compound; symmetry; case; theory; remark; result
TlCrO2Cl2; Pmm2; spins alternating (010) planes; PBE0; -; maximum local spin moment 2.652 μB
CdH2F4; Fddd; -; DD-RSH-CAM; -; calculated band gap 10.95 eV
Tl2FeSe2; Ibam; -; PET-OMat-S (machine-learned potential); not the ground state; heat of formation -0.27 eV atom⁻¹
K2H4CoS2O10; P-1; -; PBEsol+U; -; maximum local spin moment 2.691 μB
CsRbNaYCl6; F-43m; -2.4% biaxial strain in the (001) plane, other dimensions held; r²SCAN; -; average electron effective mass 1.34 m0
C34H44; P-1; at 0.5 GPa; HISS; -; calculated minimum vertical band gap 2.298 eV
NbSeSH; R3m; -; TM; -; average electron effective mass 0.67 m0
Al5Ga3Sb4As4; Cm; -; HSE; -; calculated band gap 0.70 eV